Calculated properties

yttrium nickel gallium silicide Y2Ni4Ga3Si (P-4m2, no. 115), neutral missing gallium atom (5-fold site), 30 atoms per supercell
functional: r2SCAN meta-GGA
mean outward shift of the defect site's first shell of neighbours: -0.580 Å
largest shift of a host atom: 1.730 Å

francium potassium chloride FrKCl2 (R-3m, no. 166), neutral missing chlorine atom, 28 atoms per supercell
functional: r2SCAN meta-GGA
net spin moment of the cell: 1 μB
largest spin moment on one atom: 0.031 μB